DFT results

RbAu (P-6m2) by HSE06 => crystallographic density D_x 5.207 g/cm^3, nearest-neighbor distance averaged over all atoms 3.566 Å, lattice parameter a 4.866 Å, lattice parameter c 4.392 Å, average Rb-site bond length (6 nearest neighbors) 3.566 Å; vs experiment: RbAu (CsCl type, Pm-3m): density = 6.78 g/cm³
InGa4N5 (Imm2) by r2SCAN => crystallographic density D_x 6.350 g/cm^3, nearest-neighbor distance averaged over all atoms 1.963 Å, lattice parameter a 3.240 Å, cell length b 16.29 Å, lattice parameter c 4.594 Å, average N-site bond length (4 nearest neighbors) 1.993 Å
TaRhAgCu (F-43m) by r2SCAN => crystallographic density D_x 12.53 g/cm^3, nearest-neighbor distance averaged over all atoms 2.696 Å, lattice parameter a 6.226 Å, average Ag-site bond length (8 nearest neighbors) 2.696 Å
SnS2 (Pbcn) by r2SCAN => crystallographic density D_x 4.508 g/cm^3, nearest-neighbor distance averaged over all atoms 2.528 Å, lattice parameter a 5.850 Å, cell length b 7.226 Å, lattice parameter c 6.373 Å, average S-site bond length (3 nearest neighbors) 2.572 Å; vs experiment: SnS2 (α): density = 4.5 g/cm³
SrCu2Cd (R-3m) by r2SCAN => crystallographic density D_x 5.974 g/cm^3, nearest-neighbor distance averaged over all atoms 2.708 Å, lattice parameter a 4.479 Å, lattice parameter c 15.70 Å, average Cd-site bond length (6 nearest neighbors) 2.613 Å
trigonal Al1 Ga1 N4 Y2 (P3m1, no. 156) by r2SCAN => crystallographic density D_x 4.750 g/cm^3, nearest-neighbor distance averaged over all atoms 2.025 Å, lattice parameter a 3.472 Å, lattice parameter c 11.07 Å, average Y-site bond length (4 nearest neighbors) 2.208 Å
CaSe3 (Pc) by PBEsol => crystallographic density D_x 4.641 g/cm^3, nearest-neighbor distance averaged over all atoms 2.545 Å, lattice parameter a 5.070 Å, cell length b 7.074 Å, lattice parameter c 7.107 Å, ∠(a, c) of the conventional cell 129.0 degrees
tetragonal Be1 Mg1 Se2 (I-42d, no. 122) by r2SCAN => crystallographic density D_x 3.722 g/cm^3, nearest-neighbor distance averaged over all atoms 2.336 Å, lattice parameter a 5.644 Å, lattice parameter c 10.71 Å, average Mg-site bond length (4 nearest neighbors) 2.565 Å
tetragonal Hf1 Nb1 Ru3 Ta1 (P4mm, no. 99) by r2SCAN => crystallographic density D_x 12.96 g/cm^3, nearest-neighbor distance averaged over all atoms 2.723 Å, lattice parameter a 3.129 Å, lattice parameter c 9.883 Å, average Hf-site bond length (8 nearest neighbors) 2.772 Å
tetragonal tin carbide (P42/mnm, no. 136) by r2SCAN => crystallographic density D_x 6.442 g/cm^3, nearest-neighbor distance averaged over all atoms 2.158 Å, lattice parameter a 6.148 Å, lattice parameter c 3.566 Å, mean interatomic distance between tin and its 4 nearest neighbouring atoms 2.186 Å
hexagonal Al1 Mo1 Ti1 (P63/mmc, no. 194) by r2SCAN => crystallographic density D_x 6.075 g/cm^3, nearest-neighbor distance averaged over all atoms 2.619 Å, lattice parameter a 4.493 Å, lattice parameter c 5.340 Å, average Mo-site bond length (14 nearest neighbors) 2.882 Å
LiMgTeI (P3m1) by r2SCAN => crystallographic density D_x 3.856 g/cm^3, nearest-neighbor distance averaged over all atoms 2.810 Å, lattice parameter a 4.414 Å, lattice parameter c 7.295 Å, average Li-site bond length (6 nearest neighbors) 3.080 Å
Cd3MgS4 (Amm2) by r2SCAN => crystallographic density D_x 4.118 g/cm^3, nearest-neighbor distance averaged over all atoms 2.499 Å, lattice parameter a 4.122 Å, cell length b 8.238 Å, lattice parameter c 11.63 Å, average Mg-site bond length (4 nearest neighbors) 2.467 Å
orthorhombic selenium dioxide (P212121, no. 19) by PBEsol => crystallographic density D_x 4.140 g/cm^3, nearest-neighbor distance averaged over all atoms 1.691 Å, lattice parameter a 4.293 Å, lattice parameter c 7.926 Å, average Se-site bond length (4 nearest neighbors) 1.958 Å; vs experiment: SeO2 (downeyite, P42/mbc): density = 4.15 g/cm³
TiPtSi (P63mc) by r2SCAN => crystallographic density D_x 9.773 g/cm^3, nearest-neighbor distance averaged over all atoms 2.514 Å, lattice parameter a 4.119 Å, lattice parameter c 6.270 Å, average Pt-site bond length (7 nearest neighbors) 2.536 Å
In4AlP2N3 (Imm2) by r2SCAN => crystallographic density D_x 5.451 g/cm^3, nearest-neighbor distance averaged over all atoms 2.174 Å, lattice parameter a 3.659 Å, cell length b 18.76 Å, lattice parameter c 5.238 Å, mean interatomic distance between phosphorus and its 4 nearest neighbouring atoms 2.459 Å